First-principles data

1. MgScCrS$_4$ (Imma): r2SCAN mass density 2.93 g/cc, formation energy with respect to competing phases 27 meV atom⁻¹, cohesive energy E$_c$ 4.63 eV/atom
2. ordered Ta$_{0.5}$Nb$_{0.5}$C (R-3m): r2SCAN magnetization M 0.0 μ_B/atom
3. (311)-oriented ordered Cu$_2$MgGeTe$_{3.75}$S$_{0.25}$ surface (Cm): r2SCAN specific surface energy 0.4 J/m2
4. Mn3CoSi4 (R3), no spin: r2SCAN mass density 6.37 g/cc, cohesive energy E$_c$ 4.42 eV/atom, D(E$_F$) 0.784 per eV per atom
5. Al$_{10}$Ge$_2$O$_{19}$ (Cmc2$_1$): HSE06 magnetization M 0.0 μ_B/atom
6. (01-12)-oriented Zr$_5$C$_3$As$_2$ surface (R-3m): r2SCAN specific surface energy 1.5 J/m2
7. (110)-oriented HfNiBi surface (F-43m), spin-paired calculation: r2SCAN+rVV10 vacuum work function 4.2 eV
8. Fe$_3$Co$_6$NiGa$_2$ (P-3m1): r2SCAN B$_0$ 205 GPa
9. TlAg$_2$GaSe$_4$ (I-4): r2SCAN B$_0$ 51 GPa
10. Nd$_4$GeS$_3$ (I4/mmm): RPBE E$_{ads}$(N) from RPBE 0.34 eV
11. MgTi$_2$Si$_2$ (P4/mbm): r2SCAN average volume per atom 16 Å^3/atom
12. CdAlSbS (Pna2$_1$), $\mathrm{Vac_{S}}^{×}$, μ_S at the S-rich limit: r2SCAN ΔE$_f$ 3.6 eV
13. (012)-oriented Cu$_2$CdSnTe$_2$S$_2$ surface (Fmm2): r2SCAN+rVV10 specific surface energy 0.5 J/m2
14. NaGdO2 (I41/amd): an estimate of Ce³⁺'s light (r2SCAN+U ΔSCF and a learned potential's force constants, scaled to measurement) estimated photon energy of 5d → 4f emission from trivalent cerium 2.60 eV
15. costibite cobalt antimony sulfide (Pmn2$_1$): r2SCAN+rVV10 B$_0$ 124 GPa
16. HgCd$_2$Te$_3$ (Cc), against: CdTe: G₀W₀@r2SCAN computed electronic energy gap E$_g$ in the G0W0 approximation 1.04 eV
17. BaAlBO4 (C2), (201) surface: r2SCAN specific surface energy 0.9 J/m2
18. KLiTe (P4/nmm): TDDFT on the F centre (PBE0, in an embedded cluster) average TD-DFT excitation energy of the F-center absorption band 2.19 eV, position of the lowest-energy component of the F-center band from time-dependent DFT 2.048 eV, TD-DFT splitting of the F-centre absorption band 0.21 eV
19. Fe$_{15}$RuP$_{64}$ (C2): r2SCAN mass density 4.28 g/cc, formation energy with respect to competing phases 30 meV atom⁻¹, cohesive energy E$_c$ 4.00 eV/atom
20. Ag$_3$SnSe$_4$ (I-42m): r2SCAN+rVV10 modulus of elasticity in shear 9 GPa, Young's modulus 26 GPa
21. (10-11)-oriented Hf$_2$NiAl$_3$ surface (R-3m): r2SCAN (remark: on the Hf side of (10−11), next to Al and Hf) E$_{FS}$(CO dissociation, adjacent fragments, r²SCAN) -3.25 eV
22. 10H-SiC (P3m1): HSE06 computed smallest direct gap 4.12 eV [measured: SiC (3C, F-43m): smallest direct gap = 6.0 eV (298 K)]
23. orthorhombic yttrium molybdate (Pbcn): HSE06 computed smallest direct gap 5.54 eV
24. InAsTe$_3$ (P2$_1$/m): rev-vdW-DF2 formation enthalpy -0.1 eV/atom